DFT results

According to r²SCAN+rVV10, cesium-intercalated graphite (CsC8) (space group #180) (rich: Cs) has an E_surf (lowest-energy face and termination, Cs-rich limit) of 0.24 J/m² and a work function of the most stable termination of the lowest-energy facet under the most Cs-rich conditions of 2.36 eV.